Computed values

We ran r²SCAN0 on Ba16PO15 (Im-3m) and found that its crystallographic density D_x is 5.85 g/cm3 and its energy relative to competing phases is 90 meV per atom.